First-principles data

Within r2SCAN+U, V_O[0] in quartz (SiO2) [P3221, #154] is found to have a net moment change per monovacancy (ΔM_vac) of 0.00 μB.

Within r2SCAN+rVV10, V_Cd[0] in MgCd2S3 [Cmc21, #36] is found to have a net moment change per monovacancy (ΔM_vac) of 0.00 μB.

A neutral Te vacancy in Pb3SnTe4 [R-3m] was studied in r2SCAN+rVV10, where its net moment change per monovacancy (ΔM_vac) equals 0.00 μB.

V_Bi[0] in Bi2MgTiO6 [R3, #146] was studied in r²SCAN, where its net moment change per monovacancy (ΔM_vac) equals 0.99 μB.